4H-SiC, sulfur–sulfur complex (S_C–S_C), 4H polytype, charge +1, spin 1/2, on the hexagonal site of C and the quasi-cubic site of C, about Cs symmetry, nucleus: Si with 4 C at 1.88 to 1.89 Å, 2.71 Å from the atom with the most spin
functional: DD-PBE0 on HSE06 geometries
remark: the isotropic part lacks core polarization
isotropic hyperfine constant a(²⁹Si): 5.94 MHz
²⁹Si dipolar hyperfine coupling T (A∥ = a_iso + 2T): -1.64 MHz

diamond cubic Si (space group Fd-3m), Ge on Si's site next to Te on Si's site, charge +1, spin 1/2, about C3v symmetry, nucleus: Si with 4 Si at 2.35 to 2.36 Å, 8.17 Å from the atom with the most spin, mean of 6 alike
functional: DD-PBE0 on HSE06 geometries
remark: probably depends on the cell's size; sensitive to the k-mesh; the isotropic part lacks core polarization
isotropic hyperfine constant a(²⁹Si): -16.5 MHz
²⁹Si dipolar hyperfine coupling T (A∥ = a_iso + 2T): -0.24 MHz

zinc-blende Si0.5Ge0.5 (space group F-43m), silver substitutional on silicon (Ag_Si), an ordered alloy, charge -2, spin 1/2, about C1 symmetry, nucleus: Si with 4 Ge at 2.39 to 2.41 Å, 2.39 Å from the atom with the most spin
functional: PBEsol on HSE06 geometries
remark: the isotropic part lacks core polarization
isotropic hyperfine constant a(²⁹Si): -8.12 MHz
²⁹Si dipolar hyperfine coupling T (A∥ = a_iso + 2T): -2.74 MHz